## trigonal HfMoN2 [P-3m1, no. 164], under biaxial strain of +2% in the (0001) plane, other dimensions fixed
DFT-LDA results
remark: doubtful
strain energy per atom: 17.62 meV atom⁻¹